Calculated properties

formula & theory & remark & activation energy for adatom hopping in the second easiest direction [eV] \\
\hline
a single Pb adatom on W(100) & r2SCAN+rVV10 & this method missed its lab check on barriers; the slab's magnetism may be an artefact & 1.215 \\
H (isolated adatom) on ZrO$_2$ (monoclinic, bare ($\bar{1}$11) face) & rev-vdW-DF2 & the same calculation in r2SCAN+rVV10 missed its lab check on barriers; it may desorb before it hops; the saddle lies beneath the surface & 1.825 \\